Calculated properties

## Fe_5 on NH-terminated TiN(111), NH filling every site of the next N layer
r2SCAN+rVV10 results
remark: an idealized termination; this method missed its lab check; reactions weren't searched for, so a lower one may exist
energy of the configuration with broken surface bonds relative to the lowest-energy intact one: -2.39 eV

## a 6-atom Mn cluster on monolayer MoTe2
r2SCAN+rVV10 results
remark: this method missed its lab check; reactions weren't searched for, so a lower one may exist
energy of the configuration with broken surface bonds relative to the lowest-energy intact one: -6.13 eV